First-principles data

HISS predicts that an N dangling bond + F, backed by two Si, near the interface of Si₃N₄ on polar GaN faces (5.4 Å from the Ga-face GaN (0001) interface (interface 1) into the amorphous Si₃N₄) (remark: one site in one model; the glass itself may hold the carrier; a lower structure may be missing; the passivant doesn't stay bonded at the defect; the defect moves or rebonds away from this site; a nearby site is lower; a lower state of another sort isn't counted; the same calculation in HSE06 missed its lab check) has a transition level above valence band of GaN (0/-1) of 0.92 eV.
HISS gives nitrogen on the oxygen site near the Al₂O₃/GaN(0001) interface (a-Al₂O₃ on Ga-face GaN(0001), interface 1, 1.1 Å into the a-Al₂O₃, 2 Al + 1 Ga neighbours) (remark: one site in one model; the same calculation in HSE06 missed its lab check) a transition level above valence band of GaN (0/-1) of 2.15 eV.
HISS gives a Ga vacancy with added 2 H near the interface of SiO2 on the polar faces of GaN (3.3 Å into the GaN from interface 1, the Ga face, (0001), of GaN against SiO2) (remark: one site in one model; the same calculation in HSE06 missed its lab check) a transition level above valence band of GaN (0/-1) of 1.26 eV.
HSE06 hybrid DFT predicts that a Ga vacancy near the interface of Al2SiO5 on GaN(0001) (3.5 Å into the GaN from interface 1, the Ga face, (0001), of GaN against Al2SiO5) (remark: one site in one model; a metastable level; the defect moves or rebonds away from this site; includes a wider rearrangement of the stack; this method missed its lab check) has a transition level above valence band of GaN (+2/+1) of 2.30 eV.
TASK predicts that oxygen vacancy near the HfO₂/GaN(0001) interface (0.8 Å from the Ga-face GaN (0001) interface (interface 1) into the amorphous HfO₂) (remark: one site in one model; a metastable level in HSE06; includes a wider rearrangement of the stack; a lower structure may be missing; the same calculation in HSE06 missed its lab check) has a transition level above valence band of GaN (+2/+1) of 1.53 eV.